DFT results

We ran r²SCAN + SOC on n-type carriers in SrAgSeF (P4/nmm) and found that its (S²σ/τ)_max at T = 300 K is 2.2 ×10¹⁰ W/(m K² s), its (S²σ/τ)_max at T = 600 K is 5.9 ×10¹⁰ W/(m K² s) and its (S²σ/τ)_max at T = 900 K is 10 ×10¹⁰ W/(m K² s).
We ran r²SCAN on GdPdP (P63/mmc) and found that its wavenumber shift per unit pressure of the highest-lying mode is 5.0 cm-1/GPa, its Grueneisen coefficient of the highest-lying vibrational mode is 1.88, its minimum Grüneisen coefficient of vibrational modes with wavenumbers of at least 50 cm-1 is -2.9 and its K is 116 GPa.
When SrZnSn (P63/mmc) is calculated with r²SCAN, the square root of the per-axis mean-square displacement (MSD) of Sr at 298 K is 0.108 angstrom, the square root of the per-axis mean-square displacement (MSD) of Zn at 298 K is 0.114 angstrom and the square root of the per-axis mean-square displacement (MSD) of Sn at 298 K is 0.100 angstrom.
We ran r²SCAN+rVV10 on BaGdCl5 (C2/c) and found that its net spin moment is 1.00 μB/atom.
When SbPoCl (P63mc) is calculated with r²SCAN+rVV10 (remark: without LO-TO splitting), the maximum zone-center phonon frequency (no LO-TO splitting) is 206 cm-1.
We ran r²SCAN on KGe3TaO9 (P-6c2) and found that its static dielectric constant is 9.6.
When MnMoTeO6 (P21212) is calculated with r²SCAN+U+rVV10, the average on-site IFC (Mn) is 132 N/m, the average on-site IFC (Mo) is 888 N/m, the average on-site IFC (Te) is 399 N/m and the average on-site IFC (O) is 233 N/m.
We ran r²SCAN + SOC on CuBSeS (Cc) and found that its intrinsic conductivity per unit relaxation time (σ/τ) at T = 900 K is 0.00019 ×10¹⁸ per Ω m s.
We ran r²SCAN on CuZnGaSe3 (Cm) (300 K) and found that its wavenumber below which vibrational modes carry 50% of the heat current is 34 cm-1 and its wavenumber below which vibrational modes carry 90% of the heat current is 80 cm-1.
We ran r²SCAN on the inner-shell 1s electrons of O atoms in ordered BaZr0.5Ti0.5O3 (Fm-3m) (reference: IrO2, in space group 136) and found that its core-electron binding energy (CEBE) measured from the VB top is 527.53 eV, its XPS chemical shift is -2.47 eV, its initial-state core-level shift is -3.67 eV and its screening contribution to the core-level shift is 1.20 eV.
We ran r²SCAN on Ba2SrV2O8 (R-3m) (remark: has imaginary modes) and found that its electronic part of the relative permittivity (εel) is 3.65, its optical refractive index is 1.91, its birefringence Δn is 0.027, its reflectivity below the band gap is 0.098, its electronic polarisability is 22.4 Å³ per formula unit and its highest polar LO phonon frequency is 975 cm-1.
When n-type carriers in Sr3Sc2Bi4 (C2/m) is calculated with r²SCAN + SOC (remark: The undoped crystal's own electrons and holes change the coefficient by 10 μV/K or more up to 10¹⁹ per cm³ at 300 K, up to 10²⁰ at 600 K and up to 10²¹ at 900 K, and the second set's often at heavier doping and lower temperature too. Those values, of which some even have their sign reversed, hang on the gap, and on giving electrons and holes the same relaxation time. r2SCAN usually makes a gap too narrow. HSE06 gives these bands a gap of 0.49 eV), the (S²σ/τ)_max at T = 300 K is 8.9 ×10¹⁰ W/(m K² s), the (S²σ/τ)_max at T = 600 K is 11 ×10¹⁰ W/(m K² s) and the (S²σ/τ)_max at T = 900 K is 11 ×10¹⁰ W/(m K² s).
We ran r²SCAN + SOC on n-type carriers in Cu2CdSnSeS3 (Cm) (remark: The undoped crystal's own electrons and holes change the coefficient by 10 μV/K or more up to 10¹⁸ per cm³ at 600 K and up to 10¹⁹ at 900 K, and the second set's often at heavier doping and lower temperature too. Those values hang on the gap, and on giving electrons and holes the same relaxation time. r2SCAN usually makes a gap too narrow. HSE06 gives these bands a gap of 0.97 eV) and found that its thermoelectric power (TEP) at 600 K with doping of 1e+18 per cubic centimetre is -145 uV/K, its thermoelectric power (TEP) at 600 K with doping of 1e+19 per cubic centimetre is -123 uV/K and its thermoelectric power (TEP) at 600 K with doping of 1e+20 per cubic centimetre is -57 uV/K.
We ran r²SCAN + SOC on n-type carriers in Cu2InBS4 (I-4) and found that its (S²σ/τ)_max at T = 300 K is 3.4 ×10¹⁰ W/(m K² s), its (S²σ/τ)_max at T = 600 K is 11 ×10¹⁰ W/(m K² s) and its (S²σ/τ)_max at T = 900 K is 18 ×10¹⁰ W/(m K² s).
We ran HSE06 + SOC on valence-band holes in K3BAs2 (C2/c) and found that its thermoelectric power (TEP) at 600 K with doping of 1e+18 per cubic centimetre is 621 uV/K, its thermoelectric power (TEP) at 600 K with doping of 1e+19 per cubic centimetre is 424 uV/K, its thermoelectric power (TEP) at 600 K with doping of 1e+20 per cubic centimetre is 238 uV/K and its thermoelectric power (TEP) at 600 K with doping of 1e+21 per cubic centimetre is 101 uV/K.
When n-type carriers in ordered CdTe0.5Se0.5 (I-42d) is calculated with r²SCAN + SOC, the thermoelectric power (TEP) at 300 K with doping of 1e+18 per cubic centimetre is -196 uV/K and the thermoelectric power (TEP) at 300 K with doping of 1e+19 per cubic centimetre is -64 uV/K.